Calculated properties

According to RPBE + dilute-defect thermodynamics, an additional atom of tungsten in pentatungsten trisilicide in No. 140 (Si-site kick-out, with the displaced Si kept in the cell) (remark: not checked against measurements; may not be converged with the cell's size) has an effective formation energy at low temperature (stoichiometric crystal) of 5.09 eV.